Computed values

With r²SCAN+rVV10, we obtain for a slab model of the orthorhombic Pca21 HfO2 (110) surface (free-standing, 8 cation layers) (bulk P ∥ c, clean slab) (remark: not checked against measurements) a polar displacement at the film center normalized to the bulk value (along the bulk polar direction) of 97 %, an abs. IP polar displacement, cations vs. anions, film center of 0.277 Å and an out-of-plane polar displacement of cations relative to anions at the film centre (magnitude) of 0.000 Å.
Calculations on beta1-Ni3Si (after r2SCAN structural relaxation) with r²SCAN + Boltzmann transport with a constant mean free path (remark: not checked against measurements) yield a transverse orbital magnetoresistance Δρ/ρ at Bλ = 100 T nm (averaged over three axes) of 0.70 %, a transverse orbital magnetoresistance Δρ/ρ at Bλ = 1000 T nm (averaged over three axes) of 32 %, a longitudinal orbital MR (three-axis average, field × mean free path = 100 T nm) of 0.080 % and a longitudinal orbital MR (three-axis average, field × mean free path = 1000 T nm) of 1.6 %.